DFT results

1. antipolar orthorhombic (Pbca) HfO2 with Al on 6.25% of the cation sites and P on 6.25% of the cation sites, stress-free, one quasi-random Hf28Al2P2O64 cell: r2SCAN+rVV10 mean Bader charge on Al atoms 2.59 e, mean Bader charge on Hf atoms 2.73 e, mean Bader charge on P atoms 3.84 e, mean Bader charge on O atoms -1.39 e
2. Hf0.5Zr0.5O2 in the orthorhombic Pbcn structure with 6.25% Al and 6.25% Ta substitution on the cation sublattice, clamped to the polar phase's (001) plane at 0% biaxial strain, in its own lowest orientation, one quasi-random Hf14Zr14Al2Ta2O64 cell: r2SCAN+rVV10 mean Bader charge on Al atoms 2.60 e, mean Bader charge on Hf atoms 2.74 e, mean Bader charge on Zr atoms 2.71 e, mean Bader charge on Ta atoms 3.05 e, mean Bader charge on O atoms -1.37 e